Calculations on In on the Ge site (In_Ge) (site 2 of 2) in trigonal Ge3N4 (space group P31c, trigonal) (1 out of 12) with DFT (r2SCAN) (remark: doubtful) yield a net spin magnetic moment per cell of 0.500 μB and a maximum local spin moment of 0.192 μB.
Calculations on the (100) surface of PdNi5 (space group C2/m) (12.4 Å film) with DFT (PBE) yield a surface energy γ of 2.01 J/m².
With DFT (PBE), we obtain for Mg at a substitutional site (Mg_Ga) in orthorhombic Ga (space group Cmce, orthorhombic) (1 out of 32) a lattice constant a of 4.477 angstrom, a b lattice parameter of 7.909 angstrom, a cell parameter along the c axis of 4.675 angstrom, a ⟨d⟩ from the doped site to its 7 NNs of 2.813 angstrom and a lattice volume change on a per-atom basis of 0.639 %.
Calculations on Cd3Zn2Se4Te (space group Cm) with Stillinger-Weber (force field) (remark: without LO-TO splitting) yield a highest-frequency Γ mode without LO–TO splitting of 314 cm⁻¹.
With PBEsol+D3, we obtain for the orthorhombic LiBC5(010) surface (space group Amm2, orthorhombic) (3.8 Å thick layer) a WF of 5.46 eV.
In the lab, Bi2Te3 (R-3m) shows an electron mass of 0.58 m_e (tetradymite, density-of-states). With r²SCAN+rVV10, we obtain for rhombohedral Bi2Te3 (space group R-3m, rhombohedral) an electron effective mass of 0.12 mₑ.
Calculations on monoclinic Pd2Au3 (space group C2/m, monoclinic) with rev-vdW-DF2 (remark: doubtful) yield a DOS within ~0.2 eV of EF of 0.414 states/eV per atom.
Calculations on a neutral W-on-Nb antisite defect (W_Nb) in monoclinic WNbSi4 (space group C2/m, monoclinic) (calculated in a cell of 36 atoms) with DFT (r2SCAN) yield a DOS within ~0.4 eV of EF of 0.245 states/eV per atom.
With DFT (PBE), we obtain for Se on the I site (Se_I) in cubic CsI (space group Fm-3m, cubic) (1 out of 16) (remark: doubtful: it includes the strain energy of another functional's geometry) a substitution energy of 2.53 eV.
Experiment gives bulk Ta (Im-3m) a band gap of 0 eV (a metal, no gap). With r²SCAN+rVV10, we obtain for the body-centered cubic Ta(110) surface (7.0 Å thick layer) a calculated band-gap energy of 0.00 eV.
Calculations on the rhombohedral ordered Mg0.5Zn0.5O(10-10) surface (space group R-3m, rhombohedral) (5.2 Å thick layer) with DFT (PBE) (remark: doubtful: it includes the strain energy of another functional's geometry) yield a surface energy γ of 1.56 J/m².
Calculations on a 2D sheet of SnPtSe3S with DFT (r2SCAN) yield a ΔE_mix vs. isostructural 2D SnPtSe4 and 2D SnPtS4 of -2.298 meV per atom.
With r²SCAN+D3(BJ), we obtain for C substituting for N (site 1 of 2) in Sc2InN3 (space group Immm) (1 in 15) a calculated maximum gap around the Fermi energy of 1.370 eV and a calculated occupied-unoccupied gap of 0.000 eV.
With DFT (r2SCAN), we obtain for the (101) surface of Bi2O2Te (space group I4/mmm) (3.8 Å film) a conduction band minimum below the vacuum level of 3.61 eV.
With PET-OMat-S (machine-learned potential), we obtain for a neutral native S interstitial (S_i) in trigonal ordered CdS0.25Se0.75 (space group P3m1, trigonal) (supercell size: 32 atoms, reference: pure elements) a formation enthalpy of 1.25 eV.
Calculations on the cubic Fe(001) surface (space group Fm-3m, cubic) (8.5 Å thick layer) with r²SCAN+rVV10 (remark: doubtful) yield a DOS within ~0.2 eV of EF of 2.213 states/eV per atom.
Calculations on a neutral Ni-on-Ge antisite (next to 4 Hf, 4 Ni and 1 Pd) in HfPdNi2Ge2 (space group P4mm) (24-atom cell) with DFT (PBE) yield a DOS within ~0.4 eV of EF of 0.777 states/eV per atom.
Calculations on the half-Heusler TiPtGe(110) surface (4.2 Å thick layer) with hybrid DFT (HSE06) (remark: doubtful: the step to a band edge, which was taken from another method's bands, may not hold here) yield an IP of 4.42 eV.
Experimentally, WTe2 (1T', 6-layer polytype) has a band gap of 0.06 eV (quantum spin Hall monolayer on bilayer graphene/6H-SiC, scanning tunneling spectroscopy). With rev-vdW-DF2, we obtain for 2H-WTe2 a calculated band-gap energy of 0.78 eV.
With DFT (LDA), we obtain for a neutral P vacancy (V_P) (site 1 of 5) in monoclinic ordered Ga0.4Al0.6P (space group Cm, monoclinic) (supercell size: 30 atoms, reference: pure elements) (remark: doubtful: it includes the strain energy of another functional's geometry) a formation enthalpy of 3.92 eV.
Calculations on a (110)-oriented film of ordered Ga0.5Al0.5N (film thickness ~10 Å, {100}-oriented with respect to the parent cubic axes, In in place of the outermost Al) with DFT (PBEsol) yield a WF of 3.25 eV.
Calculations on a 2D sheet of Bi5SbSeTe8 with r²SCAN+D4 yield an IP of 5.44 eV.
Calculations on S on the F site (S_F) (1-fold site) in tetragonal TlAlF4 (space group I4/mcm, tetragonal) (1 out of 16) with DFT (PBEsol) yield a calculated maximum gap around the Fermi energy of 2.020 eV and a calculated occupied-unoccupied gap of 0.000 eV.
Calculations on the FeSi-type RuGe(001) surface (4.8 Å thick layer) with SevenNet-0 (machine-learned potential) yield a surface energy γ of 1.01 J/m².
With DFT (PBEsol), we obtain for monoclinic AgGaAsBr (space group Cc, monoclinic) (remark: doubtful) a DOS within ~0.2 eV of EF of 0.012 states/eV per atom.
With SevenNet-0 (machine-learned potential), we obtain for Ce on the Ge site in Ge3As4 (space group I-43d, No. 220) (substitution level 1/12) a substitution energy of -1.96 eV.
With DFT (PBEsol), we obtain for Hf on the Ti site (Hf_Ti) in rhombohedral Ti2CO (space group R-3m, rhombohedral) (7.14% Hf doping) a lattice constant a of 3.024 angstrom, a cell parameter along the c axis of 15.10 angstrom, a ⟨d⟩ from the doped site to its 6 NNs of 2.192 angstrom and a lattice volume change on a per-atom basis of 1.782 %.
Calculations on the trigonal Ge6SiC(11-20) surface (space group P3m1, trigonal) (5.8 Å thick layer) with DFT (PBE) yield a calculated band-gap energy of 0.00 eV.
With DFT (PBE), we obtain for a neutral H interstitial (H_i) in trigonal K2NaCl3 (space group P-3m1, trigonal) (supercell size: 24 atoms, reference: pure elements) a formation enthalpy of 2.39 eV.
Calculations on a sheet of HfSTe (space group P3m1) (1 layer) with PBE+D3(BJ) (remark: doubtful) yield a WF of 4.60 eV.
Calculations on a neutral Si vacancy (V_Si) in monoclinic ScYSi2O7 (space group C2, monoclinic) (calculated in a cell of 33 atoms) with DFT (r2SCAN) yield a net spin magnetic moment per cell of 4 μB and a maximum local spin moment of 1.016 μB.
With DFT (PBEsol), we obtain for the tetragonal Ta2NbC3(001) surface (space group I4/mmm, tetragonal) (13.5 Å thick layer) (remark: doubtful: it includes the strain energy of another functional's geometry) a surface energy γ of 1.81 J/m².